DFT results

At the DD-r2SCANH level, Ga₂Br₄ICl [Cm] shows a calculated smallest direct gap of 4.319 eV.
At the MACE-MPA-0 (machine-learned potential) level, ScMoSnN [P63mc] (remark: without LO-TO splitting) shows a highest zone-center phonon of 404 cm-1.